First-principles data

amorphous HfO2 with 6.7×10¹⁴ OH/cm², tetrakis(dimethylamido)hafnium adsorbed on a full inhibitor layer of octylphosphonic acid (bound by OctPO3H2 + OH* → PC8H17O3* + H* + H2O; 5.0 per nm²), less one molecule per cell,, 10 Pa gas pressure, 1.19 nm² cell by transition-state theory on r2SCAN+rVV10 (remark: not checked against measurements; one patch of a glass that a learned potential made; the reference layer relaxed to a lower form; with estimated vibrations) -> log₁₀ of the equilibrium fractional surface coverage of the undissociated molecule at 250 °C, reactions excluded -9.1
Ru(0001) (clean surface), tetrakis(dimethylamido)hafnium adsorbed on a full inhibitor layer of butyl(dimethylamino)dimethylsilane (bound by SiMe2(nBu)(NMe2) → SiC8H20N* + ½ H2; 1.9 per nm²), less one molecule per cell,, 10 Pa gas pressure, 1.57 nm² cell by transition-state theory on optB88-vdW//r2SCAN+rVV10 (remark: not checked against measurements; the inhibitors move aside, over an unknown barrier; with estimated vibrations) -> log₁₀ of the equilibrium fractional surface coverage of the undissociated molecule at 250 °C, reactions excluded -0.1
bare W(110), tetraisopropoxohafnium adsorbed on a full inhibitor layer of butanethiol (bound by BuSH → C4H9S* + ½ H2; 6.1 per nm²), 1.48 nm² cell, gas at 10 Pa by transition-state theory on r2SCAN+rVV10 (remark: not checked against measurements; with estimated vibrations) -> log₁₀ of the equilibrium fractional surface coverage of the undissociated molecule at 250 °C, reactions excluded -10.0
pristine TiN(100), WOCl4 adsorbed on a full inhibitor layer of aniline (bound by aniline → C6H6N* + ½ H2; 4.5 per nm²), 10 Pa gas pressure, 1.78 nm² cell by transition-state theory on r2SCAN+rVV10 (remark: not checked against measurements; the adsorbed precursor is ionized, so this holds only at about one per cell; with estimated vibrations) -> log₁₀ of the equilibrium fractional surface coverage of the undissociated molecule at 400 °C, reactions excluded -6.5